Calculated properties

[r²SCAN on HSE06 geometries] zinc-blende InP, (C_P + Va_P) complex, charge +1, spin 1/2, about Cs symmetry, nucleus: P with 4 In at 2.53 to 2.58 Å, 2.53 Å from the atom with the most spin (remark: this charge is never the stable one): net spin on the atom (in its Voronoi cell) = 0.043 electrons
[PBEsol ΔSCF on r²SCAN+rVV10 geometries] (101) surface of α-cristobalite SiO2 bearing 2.4 trimethylsiloxy and 2.4 OH groups per square nanometer, C atom (bonded to 3 H and Al) of intact adsorbed AlMeCl2, at a coverage of 0.61/nm² (remark: its lab check passed, but had no case like this; one of several forms of this termination): core-level C 1s binding energy (from the vacuum level of the adsorbate-free surface, calibrated to one measured line) = 288.38 eV
[r2SCAN meta-GGA] cubic Al3Sc [#221], L1_2 ordered cubic structure, compression along [111] under uniaxial stress (other components relaxed): transverse strain (perpendicular to the load and to [1-10], at 0.8% compressive strain) = 0.1 %, transverse strain (perpendicular to the load and to [1-10], at 2% compressive strain) = 0.3 %, transverse strain (perpendicular to the load and to [1-10], at 4% compressive strain) = 0.7 %, transverse strain (perpendicular to the load and to [1-10], at 6% compressive strain) = 1.3 %, transverse strain (perpendicular to the load and to [1-10], at 8% compressive strain) = 1.9 %, transverse strain (perpendicular to the load and to [1-10], at 10% compressive strain) = 2.5 %
[RPBE on rescaled r²SCAN geometries] orthorhombic TiSi2 [#70], free-standing (111) slab, 0.87 nm thick,, axes labelled so that a is shortest and c longest, 14-layer slab, both surfaces Si-terminated, cut plane 0.28 Å above the next Si layer, 4.4 Cl atoms/nm² in an ordered overlayer on the upper surface: density of states at the Fermi level (per atom of the conductor) = 0.469 states/(eV atom)
[HISS] Ge on Ga's site with added H near the interface of Si3N4 on the polar faces of GaN, depth 3.2 Å in the GaN, Ga-polar (0001) face against Si3N4, interface 1 (remark: one site in one model; not checked against measurements): binding energy (positive if bound) relative to a free H atom (charge 0 before and after) = 1.72 eV, binding energy (positive if bound) relative to a free H atom (Fermi level at the CBM of GaN) = 1.23 eV
[r2SCAN meta-GGA] Ga-Zn-O in the amorphous phase (Ga:Zn at. ratio 1:2), Zn atom (bonded to 4 O at 1.90 to 2.13 Å), pristine structure from quench run 7 (remark: such values missed their lab check; a learned potential made the glass): quadrupole coupling C_Q of ⁶⁷Zn = 25.9 MHz, field-gradient asymmetry η = 0.54
[r²SCAN+rVV10] fluorinated wurtzite ZnO(10-10), with 11.9 F per nm², surface Zn atom (bonded to 2 O and F, and to Cl of the adsorbate; 1.2 Å below the adsorbate-free surface's top heavy atom) beside reacted SiMe3Cl (split into C3H9Si (on F) and Cl (on Zn)), coverage 0.75 per nm² (remark: the surface is metastable, as it has a lower form; other products may be lower): shortest bond length Zn-O = 1.90 Å, longest bond length Zn-O = 2.08 Å, bond length Zn-F = 1.95 Å, bond length Zn-Cl (to the adsorbate) = 2.29 Å
[PBEsol ΔSCF on r²SCAN+rVV10 geometries] adsorbate-free cubic-phase TaN(100) with structural distortion, C atom (bonded to H, 2 C and Ru; one of 6 alike) of intact adsorbed Ru(EtCp)2, at a coverage of 0.65/nm² (remark: its lab check passed, but had no case like this; the thin slab distorts; the surface is metastable, as it has a lower form; a lower magnetic state wasn't used; partly dissociated, with a bond stretched by over 18%; the slab is probably too thin, so it may be 0.4 eV off; a bond of the surface opens; a charge-transfer final state, so the main line may lie higher): core-level C 1s binding energy (from the Fermi level, calibrated to one measured line) = 284.61 eV
[RPBE//r²SCAN+rVV10] (10-10) face of AlN with all outermost Al singly NH2-terminated and all outermost N singly H-terminated, reaction N-AlMeCl* + NH2 → N-AlMe(NH2)* + Cl (ligand's substitution by a radical; following N-H* + AlMe2Cl → N-AlMeCl* + CH4; the grafted Al is bonded to one N and one NH2 of the surface), periodic cell with a 0.93 nm² cross section (remark: not checked against measurements; no other adsorption site was searched): adsorption energy before reaction (negative if bound) = -0.01 eV
[r2SCAN meta-GGA] amorphous In-Ga-Zn oxide (In:Ga:Zn = 2:3:1), Ga atom (neighbours O at 1.86, 1.86 and 1.88 Å; nearest metal Ga at 2.82 Å; 1.63 Å from the defect) with the most spin in its sphere at an O vacancy with one H 2.3 Å away (charge 0; as H on metal; the missing O was bonded to 2 Ga and 1 Zn; the metals nearest to the vacant site are Ga at 1.6 Å, Zn at 2.6 Å, Ga at 2.9 Å, Zn at 3.4 Å and Ga at 3.4 Å) (remark: not checked against measurements; a learned potential made the glass; this method's Ga and In couplings were 30 to 70% too small in two measured radicals; the isotropic part lacks core polarization; this form is never the stable one in HSE06): isotropic ⁶⁹Ga hyperfine coupling = 3389 MHz, principal ⁶⁹Ga hyperfine value (smallest in size) = 3308 MHz, principal ⁶⁹Ga hyperfine value (middle in size) = 3309 MHz, principal ⁶⁹Ga hyperfine value (largest in size) = 3550 MHz
[r²SCAN on HSE06 geometries] wurtzite GaN [#186], (Fe_Ga + Li_Ga) complex, charge +1, spin 3, about Cs symmetry, nucleus: Li with 4 N at 1.97 to 2.20 Å, part of the defect, 3.09 Å from the atom with the most spin (remark: may be spin-contaminated): isotropic ⁷Li hyperfine coupling a = -0.86 MHz, axial ⁷Li hyperfine coupling b (A∥ = a + 2b) = -0.32 MHz, quadrupole coupling eQVzz/h of ⁷Li = 0.22 MHz, net spin on the atom (in its Voronoi cell) = 0.057 electrons
[optB88-vdW//rev-vdW-DF2] the reaction cyclo[C(O)CCH2CHCCCH2CH2]* → cyclo[CCCH2CH2CCCH2CH]* + O* on Ir(100) (remark: not checked against measurements): reaction energy (each species adsorbed separately) = 0.07 eV
[PBEsol ΔSCF on r²SCAN geometries] amorphous HfO2 between Ti3AlC(001) electrodes, Al atom (bonded to 1 N at 2.07 Å and 5 Ti at 2.65 to 3.00 Å; bonded to the added N; in the electrode's outer plane) at interstitial N (0.3 Å outside the electrode's outer plane) in a stack (remark: atoms' shifts narrowly missed their lab check; one small model of the interface; the stack's own moments are left out; the frozen core made Al's shifts 12% off in test molecules): core-level Al 2p binding-energy shift (relative to the mean line inside the electrode without the defect) = 0.09 eV, initial-state part of the Al 2p shift (relative to the mean line inside the electrode without the defect) = 0.12 eV, final-state (screening) part of the Al 2p shift (relative to the mean line inside the electrode without the defect) = -0.03 eV
[r2SCAN meta-GGA] a-InGaZnO (In:Ga:Zn = 3:2:1), Ga atom (bonded to 5 O; 3.91 Å from the defect) at an O vacancy holding two H (charge +2; as one H on metal and a hydroxyl; the missing O was bonded to 2 In and 2 Ga; nearest metals Ga at 1.7 Å, In at 2.3 Å, In at 2.4 Å, Ga at 2.6 Å and In at 3.5 Å) (remark: such values missed their lab check; a learned potential made the glass): quadrupole coupling C_Q of ⁷¹Ga = -10.8 MHz, field-gradient asymmetry η = 0.32
[HSE06 ΔSCF on r²SCAN+rVV10 geometries] hydroxylated α-Al2O3(0001) surface with 15.3 bridging OH groups per nm², surface O atom (bonded to H and 2 Al, and to Al of the adsorbate; donating 2 H bonds to O; level with the adsorbate-free surface's top heavy atom; one of 3 alike) beside intact adsorbed Al2Cl6, at a coverage of 0.73/nm² (remark: its lab check passed, but had no case like this; partly dissociated, with a bond stretched by over 18%): core-level O 1s binding energy (from the vacuum level of the adsorbate-free surface, calibrated to one measured line) = 536.41 eV, core-level O 1s binding-energy shift (relative to the substrate's own line) = 2.26 eV
[r²SCAN-D4/SMD//B3LYP-D4] aqueous cleavage of the Si-N bond of the silicon oxynitride cluster model Si(OSiH3)(NH2)2-NHSiH3 by HF with HCl, 1 M pre-complexed etchant, +3 explicit H2O, associative route (remark: this method missed its lab check; probably overstates the barrier, as another protonated group would leave first; ωB97M-V's Si-N barriers are far below those from measured etch rates): Gibbs energy barrier at 25 °C (largest rise from the reactants or any minimum reached first) = 30.4 kJ/mol, log10 of the Eyring rate per bond in s⁻¹ (25 °C, 1 mol/L of preassociated etchant) = 7.5
[r²SCAN+rVV10] fluorinated m-ZrO2(-111), F areal density 18.0 × 10¹⁴ cm⁻², reaction Zr(CH3CN)2* + 4 F* → Zr vacancy + ZrF4(CH3CN)2(g) at a top Zr atom (originally bonded to 6 F; already out on the surface, 6.4 Å from its lattice site), rebuilt surface geometry, in-plane cell area 1.33 nm² (remark: not checked against measurements; a state may be metastable; includes a rearrangement of the surface; the surface has many rebuilt forms, and lower ones may exist; the surface is metastable, as it has a lower form): desorption energy of the etch product = 4.19 eV
[PW6B95-D3(BJ)//ωB97X-D3(BJ) (ωB97X-V for some structures)] the gas-phase oxidative addition NiCl2 + N2H4 → Ni(NH2)2Cl2 (remark: the same calculation in ωB97M-V missed its lab check on transition metals' reaction enthalpies; spin-contaminated; a species has a lower, rearranged form; the path may end in a higher isomer of the product): reaction enthalpy at 298 K = 39.6 kJ/mol
[optB86b-vdW] 3-layer stack of α-In2Se3-type Ga2Se3 (fourfold side down) in AbBcA BaAcB AbBcA stacking, stacking sequence read from the bottom up, capital letters denote anions (remark: not checked against measurements; rough, as the gap is nearly or fully closed; sensitive to the choice of valence shells): interlayer binding energy (per interface) = 20.44 meV/Å²
[HSE06 hybrid DFT] near-interface V_P-F defect in a pseudomorphic In0.5Ga0.5As/InP(001) heterostructure, z = 2.3 Å into InP, with z = 0 at interface 1 (remark: one site in one model; one charge is only metastable; this method missed its lab check): transition level above valence band of In0.5Ga0.5As (+2/+1) = 0.57 eV
[r²SCAN+rVV10//rev-vdW-DF2] CH3CH2CH2CH3 on the (101) face of Al/Cu-terminated θ-CuAl2 (remark: the same calculation in rev-vdW-DF2 missed its lab check on binding energies): harmonic free energy of adsorption at 10 Pa (200 °C) = 0.76 eV, harmonic free energy of adsorption at 10 Pa (300 °C) = 0.98 eV, harmonic free energy of adsorption at 10 Pa (400 °C) = 1.19 eV
[G0W0@ωB97X-D3(BJ)//ωB97X-D3(BJ)] gaseous Sc(MeCp)2, name: bis(methylcyclopentadienyl)scandium (remark: not checked against measurements): binding energy of occupied level 19 (counted from the highest, with levels of like energy grouped) = 26.4 eV, binding energy of occupied level 20 (counted from the highest, with levels of like energy grouped) = 35.3 eV, binding energy of occupied level 21 (counted from the highest, with levels of like energy grouped) = 36.3 eV
[r2SCAN meta-GGA] amorphous In-Ga-Zn oxide (In:Ga:Zn = 5:1:3), Zn atom (bonded to 4 O; 3.25 Å from the defect) at an O vacancy (charge +2; the missing O was bonded to 2 In and 1 Ga; nearest metals In at 1.4 Å, In at 2.5 Å, Zn at 2.9 Å, Ga at 3.0 Å and Zn at 3.3 Å) (remark: not checked against measurements; a learned potential made the glass; includes a lasting rearrangement of the glass; without the cell's charged background, about 0.2 eV higher per unit of positive charge; with the core hole its sign may differ): initial-state Zn 1s binding-energy shift (relative to its element's mean in the defect-free film) = 0.30 eV, initial-state Zn 1s binding-energy shift (relative to the same atom without the defect) = 0.15 eV
[r²SCAN-D4/SMD//B3LYP-D4] aqueous Si–Ge oxidation reaction between H2O2 and the SiH2(GeH3)–GeH3 molecular cluster model of SiGe, no additional explicit waters, 1 M etchant, concerted oxidation (remark: this method missed its lab check): Gibbs energy of the reactant complex relative to the separated reactants (25 °C) = 25.4 kJ/mol, Gibbs energy of the transition state relative to the separated reactants (Si-O forms, Ge-O forms, Si-Ge breaks and O-O breaks, 25 °C) = 157.3 kJ/mol, Gibbs energy of the product complex relative to the separated reactants (25 °C) = -400.1 kJ/mol
[HSE06 hybrid DFT] F substituting for S beside an empty S site in the other S sublayer of an unsupported 2H-WS2 monolayer (remark: the same atoms are lower as another defect; such values missed their lab check): transition level above valence band (+1/0) = 0.93 eV, transition level below conduction band (+1/0) = 1.43 eV, transition level relative to the vacuum level (+1/0) = -5.18 eV, transition level above valence band (0/-1) = 2.06 eV, transition level below conduction band (0/-1) = 0.30 eV, transition level relative to the vacuum level (0/-1) = -4.05 eV
[PBEsol on HSE06 geometries] alpha-quartz GeO2 [#152], Mg_Ge, charge -1, spin 1/2, about C2 symmetry, nucleus: Ge with 4 O at 1.74 to 1.76 Å, 1.74 Å from the atom with the most spin, mean of 2 alike: quadrupole coupling eQVzz/h of ⁷³Ge = 20.6 MHz, net spin on the atom (in its Voronoi cell) = -0.002 electrons
[DFT (PBEsol)] (0001)-oriented β-Si3N4 with 6.0 OH and 6.0 NH surface species per nm², band of the Si-O stretch of OH bonded to Si (mixed with the antisymmetric Si-N stretch of NH bonded to two Si; the lower in wavenumber of 2 such; 6 modes per cell), lateral cell size 1.5 nm²: mean length of the stretching bonds = 1.638 Å
[HSE06 ΔSCF on r²SCAN geometries] monoclinic ZrO2 [#14], (Sr_Zr + Ti_Zr) complex, charge -2, atom: O with 1 Ti at 1.78 Å, 1 Zr at 2.15 Å and 1 Sr at 2.38 Å, 1.8 Å from the defect (remark: such values missed their lab check): core-level O 1s binding-energy shift (relative to the same site in the perfect crystal) = -0.40 eV, core-level O 1s binding-energy shift (relative to the mean over O's sites in the perfect crystal) = -0.65 eV
[optB88-vdW//rev-vdW-DF2] CH3CHCHC(CH3)O adsorbed on Al/Cu-terminated η2-CuAl(001) (axes b < c < a) (remark: the same calculation in rev-vdW-DF2 missed its lab check): adsorption energy (negative if bound) = -2.98 eV, formation energy (against CH4(g), H2O(g) and H2(g)) = 2.33 eV
[HSE06 on r²SCAN+rVV10 geometries] polar orthorhombic (Pca21) ZrO2 with Ce on 12.5% of the cation sites, (111) film at -2% biaxial strain, one quasi-random Zr28Ce4O64 cell, lowest unconstrained path found for polarization reversal in 32 formula units: calculated band gap (at the transition state) = 3.97 eV
[rev-vdW-DF2] CH3NC(CH2)NCH3* dissociation to CH3NCNCH3* and CH2* on the Si-terminated CoSi2(111) surface at a precoverage of 5.4 Cl nm⁻², simulation cell of 1.12 nm² in the surface plane (remark: the layer has a lower arrangement that the search missed; the surface itself rearranges; counts from the reactant's rearranged layer; the barrier may be too low, as DFT didn't follow the whole path): C-C distance in the transition state (breaking bond) = 2.42 Å, magnitude of the transition state's imaginary frequency (rigid slab) = 248 cm-1, net Bader charge on the adsorbate in the transition state = -1.99 e, zero-point correction to the forward barrier = -0.09 eV
[r2SCAN meta-GGA] planar-constrained hexagonal h-AlN with 16.7% of the cations replaced by Zn and 16.7% by Ti, lattice-matched in plane to wurtzite (0001), biaxially strained by -1%, one SQS supercell (Al32Zn8Ti8N48) (remark: not checked against measurements): energy relative to the wurtzite film = 405.8 meV per formula unit